With r2SCAN+rVV10, we obtain for rutile-phase TiO₂ containing 2 Ga in place of Ti and 1 vacant O site per 8 formula units (lowest-energy config. found, (110) film, ε_biaxial = -2%, SG Cm, ideal rutile axes a ≤ b) (remark: not checked against measurements; for one orientation of the dopants) a unit-cell dimension a of 4.572 angstrom, a b-axis lattice constant of 4.572 angstrom, a unit cell parameter c of 2.915 angstrom, a cell volume divided by the number of formula units of 30.40 Å^3 and a largest deviation of α, β or γ from 90° of 3.8 degrees. Calculations on substitutional O on the N site neighboring interstitial N in aluminium nitride (lowest-energy configuration for each charge state) with DFT-HSE06 (remark: not checked against measurements) yield a relaxation volume of the defect with charge 0 of 9.3 Å^3, a dE_f/dε for biaxial strain in the (001) plane, tension positive, q = 0 of -95 meV/%, a minimum ∂E_form/∂ε over orientations, uniaxial tension along [100] with lateral relaxation, charge state 0 of -49 meV/% and a strain derivative of the defect formation energy for uniaxial stress along [100] (tensile strain positive), charge state 0, maximum over defect orientations of -3 meV/%.